Calculated properties

Compound & Space group & Functional & Remark & Result & lab value \\
\hline
SrAu2 & Imma & r2SCAN meta-GGA & metallic, and in good metals electrons carry most of the heat & electronic contribution to the thermal conductivity at 300 K (Wiedemann–Franz law) 47 W m-1 K-1; B/G 2.85; speed of sound (longitudinal) 2.82 km/s; sound velocity vT (shear mode) 1.38 km/s; Debye velocity 1.55 km/s; Debye characteristic temperature 158 K; minimum lattice thermal conductivity 0.37 W m-1 K-1 & - \\
W2MoAl & Ama2 & r2SCAN meta-GGA & metallic, and in good metals electrons carry most of the heat & electronic contribution to the thermal conductivity at 300 K (Wiedemann–Franz law) 30 W m-1 K-1; B/G 1.76; speed of sound (longitudinal) 5.82 km/s; sound velocity vT (shear mode) 3.31 km/s; Debye velocity 3.68 km/s; Debye characteristic temperature 441 K; minimum lattice thermal conductivity 1.1 W m-1 K-1 & - \\
Ir1 Ta3 & Pm-3n & r2SCAN meta-GGA & metallic, and in good metals electrons carry most of the heat & electronic contribution to the thermal conductivity at 300 K (Wiedemann–Franz law) 42 W m-1 K-1; B/G 1.91; speed of sound (longitudinal) 4.96 km/s; sound velocity vT (shear mode) 2.75 km/s; Debye velocity 3.07 km/s; Debye characteristic temperature 355 K; minimum lattice thermal conductivity 0.88 W m-1 K-1 & - \\
SrPdIn & Pnma & r2SCAN meta-GGA & metallic, and in good metals electrons carry most of the heat & electronic contribution to the thermal conductivity at 300 K (Wiedemann–Franz law) 29 W m-1 K-1; B/G 2.48; speed of sound (longitudinal) 3.60 km/s; sound velocity vT (shear mode) 1.84 km/s; Debye velocity 2.06 km/s; Debye characteristic temperature 210 K; minimum lattice thermal conductivity 0.48 W m-1 K-1 & - \\
Ga1 Ir2 La1 Ti1 & I-4m2 & r2SCAN meta-GGA & metallic, and in good metals electrons carry most of the heat & electronic contribution to the thermal conductivity at 300 K (Wiedemann–Franz law) 12 W m-1 K-1; B/G 7.43; speed of sound (longitudinal) 3.92 km/s; sound velocity vT (shear mode) 1.32 km/s; Debye velocity 1.50 km/s; Debye characteristic temperature 167 K; minimum lattice thermal conductivity 0.51 W m-1 K-1 & - \\
tetragonal Nb3Si & - & r2SCAN meta-GGA & metallic, and in good metals electrons carry most of the heat & carrier thermal conductivity LσT at 300 K calculated with PBEsol 6.6 W m-1 K-1; B/G 2.46; speed of sound (longitudinal) 6.26 km/s; sound velocity vT (shear mode) 3.21 km/s; Debye velocity 3.60 km/s; Debye characteristic temperature 417 K; minimum lattice thermal conductivity 1.1 W m-1 K-1 & Nb3Si (A15, Pm-3n): Debye temperature 310 K \\
Au1 Y3 Zn2 & P4/mmm & r2SCAN meta-GGA & metallic, and in good metals electrons carry most of the heat & electronic contribution to the thermal conductivity at 300 K (Wiedemann–Franz law) 16 W m-1 K-1; B/G 1.93; speed of sound (longitudinal) 4.12 km/s; sound velocity vT (shear mode) 2.28 km/s; Debye velocity 2.54 km/s; Debye characteristic temperature 267 K; minimum lattice thermal conductivity 0.60 W m-1 K-1 & - \\
B6 Th1 & Pm-3m & r2SCAN meta-GGA & metallic, and in good metals electrons carry most of the heat & electronic contribution to the thermal conductivity at 300 K (Wiedemann–Franz law) 110 W m-1 K-1; B/G 1.61; speed of sound (longitudinal) 7.24 km/s; sound velocity vT (shear mode) 4.22 km/s; Debye velocity 4.69 km/s; Debye characteristic temperature 650 K; minimum lattice thermal conductivity 1.9 W m-1 K-1 & Debye temperature 398 K (CaB6 type, diffraction, average mass model, room temperature to 1000 C) \\
Cu1 Mg1 Zr2 & P4mm & r2SCAN meta-GGA & metallic, and in good metals electrons carry most of the heat & electronic contribution to the thermal conductivity at 300 K (Wiedemann–Franz law) 29 W m-1 K-1; B/G 1.78; speed of sound (longitudinal) 4.89 km/s; sound velocity vT (shear mode) 2.77 km/s; Debye velocity 3.08 km/s; Debye characteristic temperature 338 K; minimum lattice thermal conductivity 0.79 W m-1 K-1 & - \\
Hf2 Sb3 Zn1 & P-4m2 & r2SCAN meta-GGA & metallic, and in good metals electrons carry most of the heat & electronic contribution to the thermal conductivity at 300 K (Wiedemann–Franz law) 18 W m-1 K-1; B/G 1.77; speed of sound (longitudinal) 4.16 km/s; sound velocity vT (shear mode) 2.36 km/s; Debye velocity 2.62 km/s; Debye characteristic temperature 278 K; minimum lattice thermal conductivity 0.63 W m-1 K-1 & - \\
Cu1 Ni1 Ru1 Ta1 & Pmmm & r2SCAN meta-GGA & metallic, and in good metals electrons carry most of the heat & electronic contribution to the thermal conductivity at 300 K (Wiedemann–Franz law) 54 W m-1 K-1; B/G 2.24; speed of sound (longitudinal) 5.49 km/s; sound velocity vT (shear mode) 2.90 km/s; Debye velocity 3.25 km/s; Debye characteristic temperature 409 K; minimum lattice thermal conductivity 1.1 W m-1 K-1 & - \\
Ga1 Mg1 Sc2 & P4/mmm & r2SCAN meta-GGA & metallic, and in good metals electrons carry most of the heat & carrier thermal conductivity LσT at 300 K calculated with PBEsol 23 W m-1 K-1; B/G 1.69; speed of sound (longitudinal) 5.63 km/s; sound velocity vT (shear mode) 3.23 km/s; Debye velocity 3.59 km/s; Debye characteristic temperature 390 K; minimum lattice thermal conductivity 0.89 W m-1 K-1 & - \\
Pb & Fm-3m & r2SCAN meta-GGA & metallic, and in good metals electrons carry most of the heat & electronic contribution to the thermal conductivity at 300 K (Wiedemann–Franz law) 40 W m-1 K-1; B/G 4.16; speed of sound (longitudinal) 2.30 km/s; sound velocity vT (shear mode) 0.98 km/s; Debye velocity 1.11 km/s; Debye characteristic temperature 105 K; minimum lattice thermal conductivity 0.24 W m-1 K-1 & longitudinal speed of sound 2160 m/s (rolled), transverse speed of sound 0.69 km/s (298 K), Debye temperature 105 K (low-temperature value) \\
La2Sc2Si2N & I4/mmm & r2SCAN meta-GGA & metallic, and in good metals electrons carry most of the heat & electronic contribution to the thermal conductivity at 300 K (Wiedemann–Franz law) 4.6 W m-1 K-1; B/G 1.45; speed of sound (longitudinal) 5.85 km/s; sound velocity vT (shear mode) 3.51 km/s; Debye velocity 3.88 km/s; Debye characteristic temperature 413 K; minimum lattice thermal conductivity 0.91 W m-1 K-1 & - \\
anti-CdI2-type Ti2O & P-3m1 & r2SCAN meta-GGA & metallic, and in good metals electrons carry most of the heat & electronic contribution to the thermal conductivity at 300 K (Wiedemann–Franz law) 38 W m-1 K-1; B/G 1.64; speed of sound (longitudinal) 8.38 km/s; sound velocity vT (shear mode) 4.86 km/s; Debye velocity 5.39 km/s; Debye characteristic temperature 699 K; minimum lattice thermal conductivity 1.9 W m-1 K-1 & - \\
Rh1 Ta8 & I4/mmm & r2SCAN meta-GGA & metallic, and in good metals electrons carry most of the heat & electronic contribution to the thermal conductivity at 300 K (Wiedemann–Franz law) 31 W m-1 K-1; B/G 3.18; speed of sound (longitudinal) 4.32 km/s; sound velocity vT (shear mode) 2.03 km/s; Debye velocity 2.29 km/s; Debye characteristic temperature 263 K; minimum lattice thermal conductivity 0.69 W m-1 K-1 & - \\